DFT results

dissociative electron ionisation of an isolated PdOCl molecule giving neutral PdCl, O⁺ and 2 outgoing electrons by r2SCAN-D4//ωB97X-D3(BJ) (remark: not checked against measurements) → thermochemical threshold energy at 0 K 16.93 eV
the gas-phase dissociative ionization e⁻ + CuHF → CuF⁺ + H + 2 e⁻ by r2SCAN-D4//ωB97X-D3(BJ) (remark: not checked against measurements) → thermochemical threshold energy at 0 K 12.40 eV